Calculated properties

We ran DFT (PBEsol) on RbK3N4F2 [Cm] (at 5 GPa) and found that its lowest Γ-point phonon frequency excluding acoustic modes (imaginary reported as negative) is 84.20 cm-1. When La2RuGaSb [P4/mmm] is calculated with MACE-MPA-0 (machine-learned potential), the lowest Γ-point phonon frequency excluding acoustic modes (imaginary reported as negative) is 27.16 cm-1.